| crystal | system | theory | remark | change in adsorption energy relative to the clean surface (positive = weaker binding) [eV] |
|---|---|---|---|---|
| CH2OH adsorbed on the (111) face of rhodium already covered with 1.9 cyclopentadienyl ligands per square nanometer | slab cell with a surface area of 1.57 nm² | rev-vdW-DF2 | this method missed its lab check on clean surfaces; the clean surface's cell may differ in width | 0.13 |